Computed values

Compound, Symmetry, Method, Result
Ca₂AgGa₃Al₄, P4̄m2, DFT-r2SCAN, Bader volume averaged over Ca sites 14.7 Å3; Bader volume averaged over Ag sites 26.8 Å3; Bader volume averaged over Ga sites 30.0 Å3; Bader volume averaged over Al sites 13.3 Å3
Au₅Zn₂In, Cmmm, DFT-r2SCAN, Bader volume averaged over Au sites 19.8 Å3; Bader volume averaged over Zn sites 11.5 Å3; Bader volume averaged over In sites 16.0 Å3
Na₃CeBr₆, C2, r2SCAN+U, Bader volume averaged over Na sites 9.8 Å3; Bader volume averaged over Ce sites 20.9 Å3; Bader volume averaged over Br sites 44.4 Å3
Ca3Si9B36C, R3m, DFT-r2SCAN, Bader volume averaged over Ca sites 11.9 Å3; Bader volume averaged over Si sites 13.0 Å3; Bader volume averaged over B sites 9.0 Å3; Bader volume averaged over C sites 14.7 Å3
Mn₂PdTe₆, P3̄1m, r2SCAN+rVV10, Bader volume averaged over Mn sites 12.5 Å3; Bader volume averaged over Pd sites 18.0 Å3; Bader volume averaged over Te sites 31.4 Å3
HgBiSb, C2/m, r2SCAN+rVV10, Bader volume averaged over Hg sites 28.9 Å3; Bader volume averaged over Bi sites 29.9 Å3; Bader volume averaged over Sb sites 31.9 Å3
GaRh3O6, P2/m, DFT-r2SCAN, Bader volume averaged over Ga sites 8.3 Å3; Bader volume averaged over Rh sites 12.8 Å3; Bader volume averaged over O sites 10.2 Å3
MnPd₅Au₆, Immm, DFT-r2SCAN, Bader volume averaged over Mn sites 10.8 Å3; Bader volume averaged over Pd sites 15.4 Å3; Bader volume averaged over Au sites 17.7 Å3
Ba3SrAg, P21/m, DFT-r2SCAN, Bader volume averaged over Ba sites 49.5 Å3; Bader volume averaged over Sr sites 62.6 Å3; Bader volume averaged over Ag sites 56.7 Å3
Ca4Au5Zn2, P2/m, DFT-r2SCAN, Bader volume averaged over Ca sites 13.9 Å3; Bader volume averaged over Au sites 30.3 Å3; Bader volume averaged over Zn sites 21.7 Å3
B1 thallium chloride, -, r2SCAN+rVV10, Bader volume averaged over Tl sites 32.1 Å3; Bader volume averaged over Cl sites 32.3 Å3
Zr₂Rh₅ZnB₂, P4/mbm, DFT-r2SCAN, Bader volume averaged over Zr sites 12.4 Å3; Bader volume averaged over Rh sites 16.4 Å3; Bader volume averaged over Zn sites 11.9 Å3; Bader volume averaged over B sites 7.6 Å3
Li₂PtGa, F4̄3m, DFT-r2SCAN, Bader volume averaged over Li sites 3.3 Å3; Bader volume averaged over Pt sites 30.4 Å3; Bader volume averaged over Ga sites 17.4 Å3
La₂RhPtGe₄, Amm2, DFT-r2SCAN, Bader volume averaged over La sites 22.1 Å3; Bader volume averaged over Rh sites 20.1 Å3; Bader volume averaged over Pt sites 23.3 Å3; Bader volume averaged over Ge sites 19.9 Å3
In5Sn2Bi4, P2/m, r2SCAN+rVV10, Bader volume averaged over In sites 26.9 Å3; Bader volume averaged over Sn sites 31.5 Å3; Bader volume averaged over Bi sites 33.0 Å3
HfZrAuN, Cmcm, DFT-r2SCAN, Bader volume averaged over Hf sites 13.7 Å3; Bader volume averaged over Zr sites 13.7 Å3; Bader volume averaged over Au sites 23.7 Å3; Bader volume averaged over N sites 12.0 Å3